Calculated properties

* monoclinic VTe3 (P2_1/m): r²SCAN+rVV10 mean net atomic charge of V from Bader analysis 1.13 e, mean net atomic charge of Te from Bader analysis -0.38 e
* monoclinic BiICl4 (C2/c): r²SCAN+rVV10 mean net atomic charge of Bi from Bader analysis 1.74 e, mean net atomic charge of I from Bader analysis 0.36 e, mean net atomic charge of Cl from Bader analysis -0.52 e
* orthorhombic GdTi2O5 (Pbam): r²SCAN+U mean net atomic charge of Gd from Bader analysis 2.21 e, mean net atomic charge of Ti from Bader analysis 2.19 e, mean net atomic charge of O from Bader analysis -1.32 e
* orthorhombic Li3AtCl2 (Imm2): DFT-r2SCAN mean net atomic charge of Li from Bader analysis 0.90 e, mean net atomic charge of At from Bader analysis -0.84 e, mean net atomic charge of Cl from Bader analysis -0.93 e